Computed values

[PBEsol] CoTaGe (space group #216): volume = 15.0 Å³ per atom
[vdW-DF-cx] VCuRh2 (space group #225): mean Fermi velocity = 2.652 10⁵ m/s
[SCAN] ZrRuTe (space group F-43m): hole mass (harmonic mean over directions) = 0.694 m_e
[LDA] CdMgS2 (space group #122): volume = 22.8 Å³ per atom
[MACE-MPA-0 (machine-learned potential)] TaTlNa2Se4 (space group #121): lowest optical phonon at the zone centre (negative if imaginary) = -30.84 cm⁻¹
[PBEsol] HfInSeS (space group R3m) (remark: without LO-TO splitting): highest zone-center phonon frequency = 294 cm⁻¹
[PBEsol] Hf2Cr3Pt (space group R-3m): bulk modulus = 217 GPa
[PBEsol] In2S2Se (space group #109): formation energy = -0.51 eV per atom
[HSE06] CdMgZn3S2Te3 (space group Cm) (remark: doubtful: it includes the strain energy of another functional's geometry): energy of mixing from CdZn4S2Te3 and CdMg4S2Te3 in the Cm structure = -25.87 meV/atom
[optB88-vdW] PdZnAgCu (space group P4mm) (remark: doubtful: it relaxed to a cell whose proportions differ from the given one's by over 8%): formation energy = -0.11 eV per atom
[r2SCAN] WP2 (space group C2/m), +5.4% shear strain between [100] and [010]: resistivity at 300 K = 52.7 μΩ cm
[HSE06] MoW3O12 (space group Pm): mean distance from W to its 6 nearest neighbours = 1.929 Å, mean distance from Mo to its 6 nearest neighbours = 1.927 Å
[HSE06] ZrPtPdAu (space group Pmmm) (remark: doubtful: it relaxed to a cell whose proportions differ from the given one's by over 8%; without LO-TO splitting): highest zone-center phonon frequency = 166 cm⁻¹
[SevenNet-0 (machine-learned potential)] In3GaN2SbAs (space group Cm) (remark: doubtful: it relaxed to a cell whose proportions differ from the given one's by over 8%): volume = 21.8 Å³ per atom
[LDA] CuGeBiTe (space group #160) (remark: without LO-TO splitting): highest zone-center phonon frequency = 223 cm⁻¹
[r2SCAN] Nb2Ti (space group #139): calculated band gap = 0.00 eV
[r2SCAN] Ga2BaGe2 (space group #139), in the BaSn2Ge2 lattice: resistivity times mean free path, ρλ (along c) = 27.37 10⁻¹⁶ Ω m²
[PBEsol] ZnCaO2 (space group #166): mean electron effective mass = 0.53 electron masses
[r2SCAN] titanium diselenide (TiSe2) (space group #60), -2.4% isotropic strain within the (001) plane: lattice constant a = 5.590 Å, lattice constant b = 7.205 Å, lattice constant c = 6.361 Å, density = 5.336 g/cm³, mean distance to the nearest neighbour = 2.456 Å, shortest distance from Ti to its first shell of neighbours = 2.456 Å [expt.: unstrained TiSe2 (hexagonal, P-3m1): density = 5.26 g/cm³]
[r2SCAN] In2Sc3Y2N7 (space group #160), -1.5% isotropic strain within the (0001) plane: energy relative to the unstrained cell = 7.947 meV/atom, mean in-plane stress, positive in tension = -6.876 GPa
[PBEsol] KRbCsSb (space group #216) (remark: doubtful): static dielectric constant = 18.7
[PBEsol] Ba2Cu2Cd2S5 (space group C2/m) (remark: doubtful): mean electronic relative permittivity = 7.332, long-wavelength refractive index (mean over directions) = 2.708
[HSEsol] dititanium nitride (Ti2N) (space group #59), in the Mo2N lattice: calculated band gap = 0.00 eV
[PET-OMat-S (machine-learned potential)] In3AlSb4 (space group P-4m2): volume = 34.8 Å³ per atom